{"compound": "LaGeN2F", "space_group": "#63", "method": "DFT-HSE06", "calculated minimum vertical band gap [eV]": 2.615}